Simulation summary

Q: What does DFT-PBEsol give for LaSb5O12 (R-3m) (+0.5% biaxial strain in the (0001) plane) (remark: doubtful)?
A: The hole mass (harmonic mean over directions) is 1.978 m_e.

Task: estimate the PET-OMat-S (machine-learned potential) result for FePtSi4 (R-3m, No. 166) (remark: without LO-TO splitting).
Answer: highest zone-center phonon frequency 369 cm⁻¹

Task: estimate the DFT-PBEsol result for HfTiV2O8 (P2, No. 3).
Answer: density of states within about 0.4 eV of the Fermi level 0.385 states/eV per atom, spin polarisation near the Fermi level 93.67 % and largest spin moment on one atom 1.047 μB

Task: estimate the DFT (LDA) result for ordered SrBr1.5I0.5 (P-6m2, No. 187) ((10-10) in-plane biaxial strain of +2.25%).
Answer: lattice constant c 12.18 Å, density 3.234 g/cm³, mean distance to the nearest neighbour 2.977 Å, shortest distance from Br to its first shell of neighbours 2.926 Å, longest distance from Br to its first shell of neighbours 2.972 Å and strain normal to the (10-10) plane -2.308 %